Simulation summary

Mn4Fe (space group I4/m), lattice parameters set to FeNi4 values | r²SCAN (remark: doubtful: the cells may be in different spin or electronic states, so their differences needn't come from the stated change) | density of electronic states g(E) within roughly 0.2 eV on either side of the Fermi level: 1.041 states/eV per atom | DOS spin polarization near E_F: 7.92 %
Pb4Se2STe (space group Cm), -1% uniaxial deformation along [001] | MS-B86bl | calculated smallest direct gap: 0.599 eV
V2TaNbC4 (space group P2/m) | OFR2 | formation enthalpy: -0.62 eV/atom
Cu2RhMg (space group P4/mmm) | SCAN | V/N: 13.0 Å³/atom
Mg3Sn3S5Te (space group P3m1) | MACE-MPA-0 (machine-learned potential) (remark: without LO-TO splitting) | highest optical phonon frequency at Γ: 344 1/cm
magnesium orthosilicate (space group P-3m1), biaxially strained by +3% in the (0001) plane | r2SCAN+D3(BJ)-ATM | calculated band gap E_g: 5.38 eV [measured: unstrained Mg2SiO4 (forsterite, Pnma): band gap 8.4 eV (single crystal)]
ScSbS2 (space group P1) | GGA-PBEsol | formation enthalpy: -1.25 eV/atom
Ti3AuN (space group Pm-3m), +3% biaxial strain in the (001) plane, other dimensions held | r²SCAN | density of electronic states g(E) within roughly 0.2 eV on either side of the Fermi level: 0.627 states/eV per atom | DOS spin polarization near E_F: 47.45 % | largest atomic spin magnetic moment: 0.327 Bohr magnetons | E_strain: 28.98 meV/atom | direction-averaged in-plane stress σ_ip (positive for tension): 10.86 GPa
GeSn9 (space group R3m), biaxially strained by +1.5% in the (0001) plane | r²SCAN | V/N: 34.9 Å³/atom
AgLaSrSe3 (space group Cmcm) | SevenNet-0 (machine-learned potential) (remark: without LO-TO splitting) | highest optical phonon frequency at Γ: 157 1/cm
RbMg4P2Sb (space group P4/mmm) | GGA-PBEsol | lowest ω_opt(Γ) (< 0 if imaginary): 25.90 1/cm
TaNb3Ni2 (space group Amm2) | r2SCAN+SOC | density of electronic states g(E) within roughly 0.2 eV on either side of the Fermi level: 0.801 states/eV per atom
Zn2CdS3 (space group Cc), P = 8 GPa | GGA-PBEsol (remark: without LO-TO splitting) | highest optical phonon frequency at Γ: 381 1/cm
V4CN (space group C2/m) | revTPSS | density of electronic states g(E) within roughly 0.2 eV on either side of the Fermi level: 0.558 states/eV per atom
CaAg2Ga4 (space group I4/mmm) | GGA-PBEsol | lowest ω_opt(Γ) (< 0 if imaginary): -56.67 1/cm
TiRbKF4Cl2 (space group Cm) | r2SCAN+D3(BJ)-ATM | ε_s: 7.3
Cr2Co (space group Fd-3m), -1.5% biaxial strain in the (111) plane, other dimensions held | r²SCAN | E_strain: 9.436 meV/atom | direction-averaged in-plane stress σ_ip (positive for tension): -9.302 GPa
Sr4Sb2O (space group I4mm), lattice parameters set to Sr4Bi2O values | GGA-PBEsol (remark: without LO-TO splitting) | highest optical phonon frequency at Γ: 270 1/cm
Sr2GaBiO6 (space group C2/m) | GGA-PBEsol | calculated smallest direct gap: 0.805 eV
Cu2MgGeTe4 (space group I-42m), lattice parameters set to MgCu2SiTe4 values | TPSSh (remark: doubtful) | calculated smallest direct gap: 0.819 eV
In3Al2As2Sb3 (space group Imm2) | GGA-PBEsol (remark: without LO-TO splitting) | highest optical phonon frequency at Γ: 327 1/cm
Cd5OSe4 (space group I-4m2), lattice parameters set to Cd5OS4 values | r²SCAN (remark: without LO-TO splitting) | highest optical phonon frequency at Γ: 451 1/cm
Ni3Ru3WMo2Nb3 (space group P-1) | r²SCAN | average nearest-neighbor distance around W (CN = 12): 2.724 Å
InAg2Au (space group Pmmm) | r²SCAN | density of electronic states g(E) within roughly 0.2 eV on either side of the Fermi level: 0.272 states/eV per atom | mean carrier speed at the Fermi energy: 12.81 10⁵ m/s | unscreened plasma energy averaged over polarisation directions: 8.600 eV | ρ_0λ averaged over transport directions: 9.225 10⁻¹⁶ Ω m²